First-principles data

Formula, Case, Theory, Remark, ⁶⁷Zn quadrupole coupling C_Q (eQV_zz/h) [MHz]
amorphous indium zinc oxide with an atomic In:Zn ratio of 1:5, "Zn atom (bonded to 4 O; 2.90 Å from the defect) at interstitial H (charge +1; as a hydroxyl; nearest metals Zn at 2.4 Å, Zn at 2.6 Å, Zn at 2.6 Å, Zn at 2.8 Å and Zn at 2.9 Å)", LAK on r2SCAN geometries, such values missed their lab check; a learned potential made the glass; includes a lasting rearrangement of the glass, 35.7